HSE06 gives CaGeF$_{6}$ (Pna2$_{1}$, #33) an average volume per atom of 14.5 Å³/atom. PBE gives Cs$_{2}$AgF$_{4}$ (Cmce, #64) a ΔE$_{f}$ of -2.10 eV atom⁻¹. r²SCAN+U gives MgMnSi$_{2}$O$_{6}$ clinopyroxene (P2$_{1}$/c, #14) (element: Mg) a calculated bandgap after full magnesium extraction of 2.15 eV. r²SCAN gives Rh3AlC (Pm-3m) a net magnetization of 0.00 Bohr magnetons per atom. PBE predicts that Ce$_{2}$Os$_{3}$Ir (P6$_{3}$/mmc, #194) has a net magnetization of 0.00 Bohr magnetons per atom. r²SCAN gives CsCaFe$_{4}$As$_{4}$ (P4/mmm, #123) a ΔE$_{f}$ of -0.47 eV atom⁻¹. PBE predicts that HgTa$_{2}$O$_{6}$ (P2$_{1}$/c, #14) has a ρ$_{calc}$ of 9.27 g/cm³, an E$_{compound}$ − E$_{competing}$ phases of 8 meV per atom and a cohesive energy of 6.19 eV atom⁻¹. PBEsol gives CsLa$_{2}$CuSe$_{6}$ (C2/c, #15) (compare: mixture) a volume calculated with the PBEsol functional of 28.78 Å³/atom and a formation energy calculated with the PBEsol functional of -1.298 eV atom⁻¹. HSEsol predicts that MgBe$_{4}$TeSe$_{4}$ (P2$_{1}$, #4) has a ΔE$_{f}$ of -0.91 eV atom⁻¹. PBEsol+DMFT at 600 K with a fixed double counting, paramagnetic predicts that LaCo$_{12}$B$_{6}$ (R$\bar{3}$m, #166) (double counting: fixed, kelvin: 600) has a DMFT spectral gap in the paramagnetic state of 0.0 eV, a DMFT mass enhancement of 1.6, a γ$_{DMFT}$ per f.u. of 116.0 mJ/(mol K²), a DMFT long-time local moment along one axis in the paramagnetic state, maximum over sites of 0.4 μ_B and a largest unscreened (instantaneous) local moment along one axis within DMFT of 1.50 μ_B. r²SCAN+U predicts that Cs$_{4}$Ni$_{3}$O$_{7}$ (C2, #5) (remark: the magnetic order is undecided) has a highest magnetic moment on any atom of 0.82 μ_B, a J$_{s}$ of 0.08 T and an energy advantage of parallel spin alignment over the best alternative arrangement of 0.1 meV per magnetic atom. r²SCAN+D4 gives C$_{4}$H$_{6}$S$_{4}$ (P$\bar{1}$, #2) an average volume per atom of 13.1 Å³/atom. r²SCAN+D4 predicts that TeO$_{2}$ (I$\bar{4}$2d, #122) has a ΔE$_{f}$ of -1.02 eV atom⁻¹. In the lab, TeO2 (P41212) shows a formation enthalpy of -77.69 kcal/mol, or -1.123 eV/atom (298 K). r²SCAN gives LuCoAl$_{2}$ (Cmcm, #63) a ρ$_{calc}$ of 7.16 g/cm³, an E$_{compound}$ − E$_{competing}$ phases of 9 meV per atom, a cohesive energy of 4.56 eV atom⁻¹ and a DOS at E$_{F}$ of 0.67 per eV per atom. HSE06 predicts that Na2LiBe3As3 (P3m1) has a calculated electronic band gap of 1.76 eV. r²SCAN+rVV10 gives Sr3AsCl3 (Pm-3m) a ρ$_{calc}$ of 3.33 g/cm³, an E$_{compound}$ − E$_{competing}$ phases of 12 meV per atom and a cohesive energy of 4.22 eV atom⁻¹. PBE gives LiCrVCl6 (Pnn2) a highest magnetic moment on any atom of 2.92 μ_B and an energy advantage of parallel spin alignment over the best alternative arrangement of 16 meV per magnetic atom. HSE06 predicts that K2LiScSb2 (Ibam) has a calculated smallest valence-to-conduction band separation at the same k-point of 1.50 eV. r²SCAN predicts that NpMnB$_{4}$ (Pbam, #55) has a highest magnetic moment on any atom of 3.02 μ_B, a J$_{s}$ of 0.00 T, an absolute DOS spin polarization at E$_{F}$ of 0.0 % and an energy advantage of parallel spin alignment over the best alternative arrangement of -21 meV per magnetic atom. r²SCAN+U predicts that Sr$_{2}$NiPtO$_{6}$ (C2/m, #12) has a ΔE$_{f}$ of -1.80 eV atom⁻¹. PBE gives Cs$_{2}$HfTe$_{3}$ (Imma, #74) (spin-unpolarized) a ρ$_{calc}$ of 5.31 g/cm³, a cohesive energy of 3.53 eV atom⁻¹ and a DOS at E$_{F}$ of 0.07 per eV per atom. r²SCAN predicts that InN$_{3}$ (R$\bar{3}$m, #166) has a net magnetization of 0.00 Bohr magnetons per atom. PBE gives Co$_{2}$Pt$_{5}$Sn (P4/mmm, #123) a ρ$_{calc}$ of 16.54 g/cm³, an E$_{compound}$ − E$_{competing}$ phases of 34 meV per atom, a cohesive energy of 5.31 eV atom⁻¹ and a DOS at E$_{F}$ of 0.72 per eV per atom. r²SCAN gives Li$_{2}$RhF$_{6}$ (P4$_{2}$/mnm, #136) (remark: the magnetic order is undecided) a net magnetization of 0.11 Bohr magnetons per atom.